Within HSE06 + SOC, the In0.1875Al0.8125As/In0.4375Al0.5Ga0.0625P interface on a (001) AlAs substrate is found to have a conduction-band offset (In0.4375Al0.5Ga0.0625P minus In0.1875Al0.8125As) of -0.104 eV, a valence-band offset (In0.1875Al0.8125As minus In0.4375Al0.5Ga0.0625P) of 0.374 eV, a calculated energy gap of In0.1875Al0.8125As of 1.87 eV and a calculated energy gap of In0.4375Al0.5Ga0.0625P of 2.14 eV.
the indium phosphide/gallium arsenide interface on a (001) In0.125Ga0.875As substrate was studied in HSE06 + SOC, where its conduction-band offset (GaAs minus InP) equals 0.0951 eV, its valence-band offset (InP minus GaAs) equals -0.341 eV, its calculated energy gap of InP equals 1.42 eV and its calculated energy gap of GaAs equals 1.17 eV. In experiments on the interface of InP with GaAs, the conduction band offset is 0.43 eV (in size).
Zn0.1875Cd0.8125Se/Hg0.625Cd0.375S0.875Se0.125 on InP(001) was studied in HSE06 + SOC, where its conduction-band offset (Hg0.625Cd0.375S0.875Se0.125 minus Zn0.1875Cd0.8125Se) equals -0.711 eV, its valence-band offset (Zn0.1875Cd0.8125Se minus Hg0.625Cd0.375S0.875Se0.125) equals 0.103 eV, its calculated energy gap of Zn0.1875Cd0.8125Se equals 1.46 eV and its calculated energy gap of Hg0.625Cd0.375S0.875Se0.125 equals 0.849 eV.
the InAs0.75P0.25/AlP0.375Sb0.625 interface on a (001) InP substrate was studied in HSE06 + SOC, where its conduction-band offset (AlP0.375Sb0.625 minus InAs0.75P0.25) equals 0.829 eV, its valence-band offset (InAs0.75P0.25 minus AlP0.375Sb0.625) equals -0.0161 eV, its calculated energy gap of InAs0.75P0.25 equals 0.570 eV and its calculated energy gap of AlP0.375Sb0.625 equals 1.38 eV.
Within HSE06 + SOC, the indium phosphide/AlAs0.5Sb0.5 interface on a (001) InP substrate is found to have a conduction-band offset (AlAs0.5Sb0.5 minus InP) of 0.622 eV, a valence-band offset (InP minus AlAs0.5Sb0.5) of -0.440 eV, a calculated energy gap of InP of 1.38 eV and a calculated energy gap of AlAs0.5Sb0.5 of 1.57 eV.
Within a dielectric-dependent hybrid + SOC, the β-AlIn0.25Ga0.75O3/β-AlGaO3 interface on a (−201) β-AlIn0.25Ga0.75O3 substrate is found to have a conduction-band offset (β-AlGaO3 minus β-AlIn0.25Ga0.75O3) of 0.176 eV, a calculated energy gap of β-AlIn0.25Ga0.75O3 of 5.77 eV and a calculated energy gap of β-AlGaO3 of 6.12 eV.
the In0.25Al0.1875Ga0.5625As/Al0.4375Ga0.5625As interface on a (001) GaAs substrate was studied in HSE06 + SOC, where its conduction-band offset (Al0.4375Ga0.5625As minus In0.25Al0.1875Ga0.5625As) equals 0.401 eV, its valence-band offset (In0.25Al0.1875Ga0.5625As minus Al0.4375Ga0.5625As) equals 0.251 eV, its calculated energy gap of In0.25Al0.1875Ga0.5625As equals 1.26 eV and its calculated energy gap of Al0.4375Ga0.5625As equals 1.92 eV.
the In0.25Al0.75As0.8125P0.1875/In0.5Ga0.5As0.0625P0.9375 interface on a (001) GaAs substrate was studied in HSE06 + SOC, where its conduction-band offset (In0.5Ga0.5As0.0625P0.9375 minus In0.25Al0.75As0.8125P0.1875) equals -0.0197 eV, its valence-band offset (In0.25Al0.75As0.8125P0.1875 minus In0.5Ga0.5As0.0625P0.9375) equals 0.0207 eV, its calculated energy gap of In0.25Al0.75As0.8125P0.1875 equals 1.85 eV and its calculated energy gap of In0.5Ga0.5As0.0625P0.9375 equals 1.86 eV.
the Si0.65625Ge0.3125Sn0.03125/germanium interface on a (001) Si substrate was studied in HSE06 + SOC, where its conduction-band offset (Ge minus Si0.65625Ge0.3125Sn0.03125) equals 0.305 eV, its valence-band offset (Si0.65625Ge0.3125Sn0.03125 minus Ge) equals -0.614 eV, its calculated energy gap of Si0.65625Ge0.3125Sn0.03125 equals 0.764 eV and its calculated energy gap of Ge equals 0.455 eV.
Within HSE06 + SOC, In0.8125Ga0.1875As/In0.6875Ga0.3125As0.5P0.5 on InP(001) is found to have a conduction-band offset (In0.6875Ga0.3125As0.5P0.5 minus In0.8125Ga0.1875As) of 0.263 eV, a valence-band offset (In0.8125Ga0.1875As minus In0.6875Ga0.3125As0.5P0.5) of 0.261 eV, a calculated energy gap of In0.8125Ga0.1875As of 0.421 eV and a calculated energy gap of In0.6875Ga0.3125As0.5P0.5 of 0.945 eV.
K0.5Ag0.5SbO3/KTaO3 on NaTaO3(001) was studied in a dielectric-dependent hybrid + SOC (remark: this method failed a lab check: barrier for electrons), where its conduction-band offset (KTaO3 minus K0.5Ag0.5SbO3) equals 1.93 eV.
Within HSE06 + SOC, the Zn0.25Mg0.75S0.8125Se0.1875/germanium interface on a (110) Ge substrate (remark: this method failed a lab check: barrier for electrons) is found to have a conduction-band offset (Ge minus Zn0.25Mg0.75S0.8125Se0.1875) of -0.331 eV.